formula  symmetry  functional  net spin moment [Bohr magnetons per atom]
PuHCl2  R3m, rhombohedral  r²SCAN+rVV10  1.2
GaRu2YC  Cmcm, orthorhombic  DFT-r2SCAN  0.1